## InGaZnO4 (amorphous), O atom (bonded to 2 In and 1 Ga; 2.60 Å from the defect) at an O vacancy (charge +2; the missing O was bonded to 3 In and 1 Zn; nearest metals In at 2.1 Å, Zn at 2.2 Å, In at 2.4 Å, In at 2.9 Å and Ga at 3.0 Å)
r2SCAN results
remark: not checked against measurements; a learned potential made the glass; without the cell's charged background, about 0.2 eV higher per unit of positive charge; with the core hole its sign may differ
initial-state O 1s core-level shift (CLS) from the mean O binding energy in the defect-free film: -0.22 eV
O 1s BE shift (initial state only, same atom, defective minus pristine): 0.18 eV

## amorphous In-Ga-Zn-O (In:Ga:Zn = 5:1:6), O atom (bonded to 1 Ga and 3 Zn; 2.72 Å from the defect) at an O vacancy holding two H (charge 0; as two H on metals; the missing O was bonded to 2 In and 1 Ga; nearest metals Ga at 1.8 Å, In at 2.1 Å, Zn at 3.0 Å, In at 3.2 Å and Zn at 3.4 Å)
r2SCAN results
remark: not checked against measurements; a learned potential made the glass; includes a lasting rearrangement of the glass; with the core hole its sign may differ
initial-state O 1s core-level shift (CLS) from the mean O binding energy in the defect-free film: 0.32 eV
O 1s BE shift (initial state only, same atom, defective minus pristine): 0.04 eV

## amorphous In-Ga-Zn-O (In:Ga:Zn = 4:2:3), O atom (bonded to 1 In and 2 Zn; 3.56 Å from the defect) at an O vacancy holding one H (charge +1; as H on metal; the missing O was bonded to 3 In and 1 Zn; nearest metals In at 2.1 Å, In at 2.3 Å, Zn at 2.3 Å, In at 2.4 Å and Zn at 3.2 Å)
r2SCAN results
remark: not checked against measurements; a learned potential made the glass; without the cell's charged background, about 0.2 eV higher per unit of positive charge; with the core hole its sign may differ
initial-state O 1s core-level shift (CLS) from the mean O binding energy in the defect-free film: -0.48 eV
O 1s BE shift (initial state only, same atom, defective minus pristine): 0.11 eV

## amorphous In-Ga-Zn-O (In:Ga:Zn = 1:3:6), O atom (bonded to 1 Ga and 3 Zn; 3.81 Å from the defect) at interstitial H (charge -1; as a hydroxyl; nearest metals Zn at 2.4 Å, Zn at 2.4 Å, In at 2.6 Å, Zn at 2.7 Å and Zn at 2.7 Å)
r2SCAN results
remark: not checked against measurements; a learned potential made the glass; metals trap two of the electrons, and in HSE06 such forms are almost never as stable as charge +1; without the cell's charged background, about 0.2 eV higher per unit of positive charge; with the core hole its sign may differ
initial-state O 1s core-level shift (CLS) from the mean O binding energy in the defect-free film: 0.42 eV
O 1s BE shift (initial state only, same atom, defective minus pristine): 0.18 eV

## amorphous In-Ga-Zn oxide (In:Ga:Zn = 1:4:1), O atom (bonded to 1 In and 2 Ga; 3.11 Å from the defect) at an O vacancy (charge +2; the missing O was bonded to 3 Ga; nearest metals Ga at 2.0 Å, Ga at 2.1 Å, Ga at 2.2 Å, Ga at 2.9 Å and Ga at 3.5 Å)
r2SCAN results
remark: not checked against measurements; a learned potential made the glass; includes a lasting rearrangement of the glass; without the cell's charged background, about 0.2 eV higher per unit of positive charge; with the core hole its sign may differ
initial-state O 1s core-level shift (CLS) from the mean O binding energy in the defect-free film: 0.34 eV
O 1s BE shift (initial state only, same atom, defective minus pristine): 0.42 eV